{"formula": "Sr2AcGaO5", "sg": "I4/mcm", "xc": "DFT (r2SCAN)", "electron effective mass [m_e]": 0.38}
{"formula": "Ba2CaSnTe4", "sg": "P2/m", "xc": "r2SCAN+rVV10", "electron effective mass [m_e]": 0.42}
{"formula": "CsH3PO3F", "sg": "P21/c", "xc": "r2SCAN+rVV10", "electron effective mass [m_e]": 1.10}
{"formula": "Sr2GeS4", "sg": "Pnma", "xc": "r2SCAN+rVV10", "electron effective mass [m_e]": 0.56}
{"formula": "Y6MgSn2S14", "sg": "P3", "xc": "DFT (r2SCAN)", "electron effective mass [m_e]": 1.40}
{"formula": "CsSrH2F", "sg": "P4/mmm", "xc": "DFT (r2SCAN)", "electron effective mass [m_e]": 0.47}
{"formula": "ordered Ba0.5Sr0.5BiO3", "sg": "P21", "xc": "DFT (r2SCAN)", "electron effective mass [m_e]": 0.41}
{"formula": "SrThP2", "sg": "R-3m", "xc": "r2SCAN+rVV10", "electron effective mass [m_e]": 0.30}
{"formula": "PS", "sg": "P21/c", "xc": "r2SCAN+rVV10", "electron effective mass [m_e]": 1.20}
{"formula": "MgMn6Nb4O18", "sg": "P3", "xc": "r2SCAN+U", "electron effective mass [m_e]": 9.30}
{"formula": "AgPd(BF4)F2", "sg": "P1", "xc": "DFT (r2SCAN)", "electron effective mass [m_e]": 13.00}
{"formula": "SrSnGe2S6", "sg": "C2/c", "xc": "r2SCAN+rVV10", "electron effective mass [m_e]": 0.89}
{"formula": "Ca3SnS4", "sg": "P4/mmm", "xc": "DFT (r2SCAN)", "electron effective mass [m_e]": 0.16}
{"formula": "Cs3VO(CO3)(O2)2", "sg": "Cm", "xc": "DFT (r2SCAN)", "electron effective mass [m_e]": 9.70}
{"formula": "IrP2O7", "sg": "P-1", "xc": "DFT (r2SCAN)", "electron effective mass [m_e]": 16.00}
{"formula": "VAsO2Br", "sg": "P21/m", "xc": "r2SCAN+U", "electron effective mass [m_e]": 1.60}
{"formula": "KTl2GaCl6", "sg": "P-3m1", "xc": "r2SCAN+rVV10", "electron effective mass [m_e]": 0.78}
{"formula": "Cs2Er2HfTe6", "sg": "C2/m", "xc": "r2SCAN+rVV10", "electron effective mass [m_e]": 0.56}
{"formula": "ZnMn3(P2O7)2", "sg": "P21/c", "xc": "r2SCAN+U", "electron effective mass [m_e]": 0.55}
{"formula": "KSbSeS", "sg": "C2", "xc": "r2SCAN+rVV10", "electron effective mass [m_e]": 0.51}
{"formula": "Tl2ThI2Br4", "sg": "C2/m", "xc": "r2SCAN+rVV10", "electron effective mass [m_e]": 1.70}
{"formula": "Li4YNp3S8", "sg": "R-3m", "xc": "DFT (r2SCAN)", "electron effective mass [m_e]": 0.40}
{"formula": "Li2Ba4Cd3P6", "sg": "Cmcm", "xc": "r2SCAN+rVV10", "electron effective mass [m_e]": 0.53}
{"formula": "Cs4(O2)6Br", "sg": "Im-3", "xc": "DFT (r2SCAN)", "electron effective mass [m_e]": 3.80}
{"formula": "C6H26As2Mn3N8S6", "sg": "P-1", "xc": "r2SCAN+rVV10", "electron effective mass [m_e]": 2.00}
{"formula": "Ba2MnNbO6", "sg": "I4/mmm", "xc": "r2SCAN+U", "electron effective mass [m_e]": 0.52}
{"formula": "Ba2SiSe3S", "sg": "P21/m", "xc": "r2SCAN+rVV10", "electron effective mass [m_e]": 0.87}
{"formula": "TlRh(CO3)2", "sg": "R-3", "xc": "DFT (r2SCAN)", "electron effective mass [m_e]": 6.20}
{"formula": "Ag2WS4", "sg": "P-42m", "xc": "r2SCAN+rVV10", "electron effective mass [m_e]": 1.30}
{"formula": "KAuH3", "sg": "I4/mmm", "xc": "DFT (r2SCAN)", "electron effective mass [m_e]": 0.33}
{"formula": "C4H14Na2O9S4", "sg": "Pc", "xc": "r2SCAN+rVV10", "electron effective mass [m_e]": 21.00}
{"formula": "Ga2(HPO3)3·4H2O", "sg": "P21", "xc": "DFT (r2SCAN)", "electron effective mass [m_e]": 1.20}